With hybrid DFT (HSE06), we obtain for the point defect I_Se in Cu2PSe4 in I-42m (substituted fraction x = 1/20) (remark: doubtful: it includes the strain energy of another functional's geometry) an energy of substitution of -0.21 eV.

Calculations on the neutral point defect V_N (site 1 of 8) in HfTa2Nb5N8 in P1 (32-atom supercell, elemental reference states) with WC (remark: doubtful: it includes the strain energy of another functional's geometry) yield a ΔEf of 3.62 eV.

Calculations on Nb4InC2Se in P-6m2 with PET-OMAD-S (machine-learned potential) yield a bulk modulus B0 of 159 GPa.

Calculations on Sn substituting for Ga in In2GaSb3 in C2/m (1 in 4) with HISS yield a DOS within ~0.4 eV of EF of 0.285 states/eV per atom.

With DFT (r2SCAN), we obtain for the neutral point defect V_As (site 1 of 5) in Ga4Al2As5Sb in P1 (periodic cell with 24 atoms) a calculated E_LUMO − E_HOMO of 0.000 eV.

Calculations on the point defect Pb_Nb in BaNb2O6 (barium metaniobate) in Pbam (substituted fraction x = 1/8) with DFT (PBEsol) yield an energy of substitution of 8.76 eV.

With MS-PBEl, we obtain for the (001) surface of Cs2MgCl4 in I4/mmm (8.4 Å film) a calculated electronic band gap of 5.05 eV.

With DFT (PBEsol), we obtain for HfZn3Al2Ga in C2/m a bulk modulus B0 of 89 GPa.

Calculations on a (100) slab of V8Mo in I4/mmm (13.4 Å thick film) with DFT (PBEsol) yield a work function Φ of 3.86 eV.

Calculations on a (010) slab of ordered LaGa0.5Al2.5 in Amm2 (13.2 Å thick film) with rev-vdW-DF2 (remark: doubtful) yield a DOS within ~0.2 eV of EF of 0.522 states/eV per atom.

With hybrid DFT (HSE06), we obtain for Mg3MnSn2Br18 in P-1 (remark: doubtful: it includes the strain energy of another functional's geometry) a mixing enthalpy with respect to R-3 MgSnBr6 and R-3 MgMnBr6 of 2.892 meV/atom.

Calculations on the (010) surface of Sc6Zn5Si in Cmmm (7.0 Å film) with HISS yield a DOS within ~0.2 eV of EF of 0.615 states/eV per atom.